Simulation summary

Compound; Symmetry; Theory; Remark; Top optical phonon [cm-1]
tetragonal AuHf2; I4/mmm, #139; PBEsol; without LO-TO splitting; 167